DFT results

- CrN2 (space group P63/mmc): r2SCAN shifted to the HSE06 gap refractive index at 589 nm (across c) 5.77, refractive index at 589 nm (along c) 5.50
- C14H26N4O10 (space group P-1): r2SCAN+rVV10 shifted to the HSE06 gap refractive index at 589 nm (at 31° from b) 1.58, refractive index at 589 nm (at 24° from a) 1.73, refractive index at 589 nm (nearly perpendicular to the ab plane) 1.77